{"compound": "germanium-tellurium-selenium-sulfur glass (30 at.% Ge, 39 at.% Te, 5 at.% Se and 26 at.% S)", "method": "r²SCAN with HSE06's shift", "remark": "a learned potential made the glass; this method failed a lab check: Tauc gap, between like materials", "calculated E_g (Tauc) [eV]": 0.650}
{"compound": "Zn-Ge-W-Mg-O glass (cation ratio Zn:Ge:W:Mg = 50:20:20:10)", "method": "r²SCAN with HSE06's shift", "remark": "a learned potential made the glass", "calculated E_g (Tauc) [eV]": 4.05, "n (λ = 633 nm)": 1.901}